Compound; Symmetry; Case; Functional; Remark; Result
Rb₃TlBe₂F₈; P-3m1; -; r2SCAN0; -; theoretical energy band gap 7.20 eV
Cr2SiO4; Fddd; transition: Néel; HSE06 fit to orders, Monte Carlo; -; T_N (HSE06, fit to magnetic configurations) 81 K
Ba2BiO4; I4/mmm; -; r2SCAN; -; "calculated density 7.08 g/cm3; formation energy with respect to competing phases 8 meV atom⁻¹; cohesive energy 4.76 eV per atom; DOS at the Fermi level 0.11 per eV per atom"
(1 0 0) BaLu₂O₄ surface; Pnma; -; r2SCAN; -; ionization potential (IP) 3.02 eV
Hf₂AlSi₂; P4/mbm; -; r2SCAN; -; cell volume per atom 16.6 A^3/atom
NbO2F; Cc; -; Boltzmann equation in r2SCAN; -; "r2SCAN BTE coherent share of κ_lat at 300 K 17.00 %; highest-to-lowest directional ratio of lattice thermal conductivity κl at 300 K obtained by solving the BTE with r2SCAN force constants 1.31; smallest principal value of the lattice thermal conductivity tensor at 300 K from the Boltzmann transport equation with r²SCAN 2.97 W/(m·K); mean fractional phonon linewidth at T = 300 K from r²SCAN Boltzmann transport calculations 4.60 %; directionally averaged lattice contribution to the thermal conductivity at 300 K (DFT, r2SCAN) 3.3 W/(m·K)"
Ba₃NiO₄; R-3; -; HSE06; -; theoretical energy band gap 3.51 eV
Tl3VS4; I-43m; -; r2SCAN; -; formation enthalpy -0.74 eV per atom
Sc₄CSb₂; I4/mmm; -; r2SCAN; the magnetic order is undecided; total magnetic moment per atom 0.17 Bohr magnetons per atom
MgOsO₄; Cmmm; -; r2SCAN; -; formation enthalpy -1.73 eV per atom
Rh₂Ag; P-3m1; -; r2SCAN; -; total magnetic moment per atom 0.00 Bohr magnetons per atom
YGaN₂; Pna2₁; -; HSE06; -; theoretical energy band gap 3.59 eV